DFT results

## Cu10Hg4AlGa (Cmmm)
DFT-r2SCAN results
calculated bandgap: 0.00 eV

## Mg4IrPtIn2(11-20) slab (P-6m2), 11.5 Å film
DFT-HSE06 results
calculated bandgap: 0.00 eV

## Ag2H2F5(010) slab (Immm), 7.2 Å film
DFT-PBEsol results
surface energy per unit area: 0.14 J/m2

## indium bismuthide (P4/nmm)
DFT-HSE06 results
density of states N(E) averaged over approximately EF ± 0.4 eV: 0.268 states/eV per atom

## plutonium oxychloride (P4/nmm)
PBEsol+U results
largest atomic spin magnetic moment: 5.093 Bohr magnetons

## TlCuHfS3 (Cmcm), (110) surface, 7.1 Å film
DFT-PBEsol results
surface energy per unit area: 0.54 J/m2

## Cu4ZnCdGe2S4Te4 (P1)
DFT-PBEsol results
formation energy from the elements: -0.28 eV atom⁻¹

## TaCu3Zn2 (P4/mmm), neutral Ta vacancy, 24-atom cell, from the pure elements
MACE-MPA-0 (machine-learned potential) results
formation energy E_f: 2.18 eV